1. CdZn2Se3 (P3m1), In on the Cd site (InCd) (site 2 of 2), 1 out of 6: r2SCAN meta-GGA a 4.095 angstrom, length of lattice vector c 20.58 angstrom, avg. dopant–NN distance (4 neighbors) 2.707 angstrom, relative change in mean atomic volume 0.880 %